Calculated properties

Li2Lu3Si3 (Cmcm) by DFT (r2SCAN) => K_0 69 GPa
half-Heusler TiIrSb (F-43m) by DFT (r2SCAN) => crystal density 10.40 g/cm³, energy relative to the most stable decomposition products -230 meV per atom, cohesive energy 5.72 eV atom⁻¹
MnBr2 (P-3m1) by r2SCAN+U+rVV10 => average volume per atom 26.9 Å3/atom
double perovskite Cs2NaInBr6 by HSEsol => net magnetization 0.00 μB per atom
ScNi4Si3 (#11) by DFT (r2SCAN) => average volume per atom 12.7 Å3/atom
Al2TeSe (#186) by r2SCAN+rVV10 => K_0 28 GPa
MgVCrCuZnSn (#63) by DFT (r2SCAN) => calculated electronic band gap 0.00 eV
monoclinic perovskite BiMnO3 (#15) by r2SCAN+U => average volume per atom 12.5 Å3/atom
MoRu40Si39 (I4/m) by DFT (r2SCAN) => calculated electronic band gap 0.00 eV
NbV7Te8 (#164) by r2SCAN+rVV10 => calculated electronic band gap 0.37 eV
Ca10(PO4)6S (#147) by hybrid DFT (HSE06) => calculated electronic band gap 5.20 eV
MgNb2Si (#26) by DFT (r2SCAN) => crystal density 5.50 g/cm³, cohesive energy 5.26 eV atom⁻¹, D(E_F) 0.385 per eV per atom
Al9P (#25) by DFT (r2SCAN) => crystal density 2.65 g/cm³, energy relative to the most stable decomposition products 114 meV per atom, cohesive energy 3.61 eV atom⁻¹, D(E_F) 0.32 per eV per atom
Ca4MgPdSi2(211) surface (#140) by DFT (PBEsol) => work function 2.59 eV
Mg2NbN3 (Ccc2) by DFT (r2SCAN) => E_f -1.03 eV atom⁻¹
TaAl (#227) by r2SCAN+rVV10 => average volume per atom 16.5 Å3/atom
SiO2 (#230) by hybrid DFT (HSE06) => net magnetization 0.00 μB per atom
Li3Fe(O2)3 (P6322) by r2SCAN+U => largest local moment 3.86 Bohr magnetons, magnetization 0.00 T, energy of the lowest non-ferromagnetic order relative to the ferromagnetic state -63 meV per magnetic atom
Mn2BN (#187) by DFT (r2SCAN) => K_0 346 GPa
Sr9Ni3O14 (#47) by DFT (r2SCAN) => E_f -2.44 eV atom⁻¹
Ni3TiO5 (C2/m) by r2SCAN+U => net magnetization 0.00 μB per atom
LaAgSb2O5 (#89) by r2SCAN+rVV10 => E_f -1.83 eV atom⁻¹
Ti3Mn4AlH (#47) by DFT (PBEsol) => K_0 176 GPa
MnTi2Se6 (#162) by r2SCAN+rVV10 => average volume per atom 21.9 Å3/atom
La2AcMnPO3Te (#129), transition: Néel by HSE06 fit to orders, Monte Carlo => T_N from exchange constants fitted to HSE06 energies of spin configurations 327 K
SnGeSiS6 (#2) by r2SCAN+rVV10 => net magnetization 0.00 μB per atom
TiMo4Fe3 (R-3m) by DFT (r2SCAN) => K_0 198 GPa
Be5Te3Se2 (#119) by DFT (r2SCAN) => net magnetization 0.00 μB per atom
Nb2CrZnB4 (Pmmm) by DFT (r2SCAN) => largest local moment 2.09 Bohr magnetons, magnetization 0.00 T, magnitude of the spin polarisation P at the Fermi energy 0.00 %, energy of the lowest non-ferromagnetic order relative to the ferromagnetic state -71 meV per magnetic atom
SrBiCdFeO6 (P21), start: r²SCAN by DFT (r2SCAN) => energy gap E_g of the r²SCAN calculation used as input to G₀W₀ 0.75 eV
WTc2O6 (P42/mnm) by r2SCAN+U => K_0 255 GPa
ZnSiO2 (#147) by DFT (r2SCAN) => net magnetization 0.00 μB per atom